Within PBEsol, the hydrogen–vacancy complex (H_i–V_W) in tungstenite (tungsten disulphide) in P63/mmc, hexagonal (2H polytype, at the measured lattice, charge -2, Cs symmetry) is found to have a bond length r(H–S) in the defect centre of 1.377 Å.